Calculated properties

At the r2SCAN+rVV10 level, the reaction O-H* + TiCp(OMe)3 → O-Ti(C5H5)(OMe)2* + MeOH (first ligand exchange) on α-cristobalite SiO2(101) slab with 4.9 single Si–OH groups per square nanometer of surface (1.63 nm² cell) shows a length of the new Ti-O bond in the product of 1.85 Å.